| Crystal | Case | Method | Remark | Shortest Zr-N bond distance [Å] | d$_{max}$(Zr–N) [Å] | Zr–O(surf) bond length [Å] | Vertical offset Δz from the highest non-H atom of the pre-adsorption surface [Å] |
|---|---|---|---|---|---|---|---|
| 4H-SiC(0001) with a monolayer of OH (one on each top Si site) | Zr atom (bonded to 4 N, and to O of the surface) of intact adsorbed Zr(NMe2)4, surface concentration Γ = 1.02 nm⁻² | r2SCAN+rVV10 | an idealized termination; at best metastable, as a reacted form is lower | 2.04 | 2.14 | 2.57 | 2.6 |